Calculated properties

formula & symmetry & system & theory & remark & isotropic hyperfine parameter a for zirconium-91 [MHz] \\
\hline
monoclinic zirconium(IV) oxide & P2$_{1}$/c & Al$_{\mathrm{Zr}}$–C$_{\mathrm{O}}$ pair, charge 0, spin 1/2, on the O site with 3 Zr at a mean 2.09 Å, about C1 symmetry, nucleus: Zr with 7 O at 2.06 to 2.29 Å and 1 C at 2.78 Å, 2.78 Å from the atom with the most spin & DD-PBE0 on HSE06 geometries & this charge is never the stable one; the isotropic part is numerically unsure by about 3 MHz; the isotropic part lacks core polarization & 12.1 \\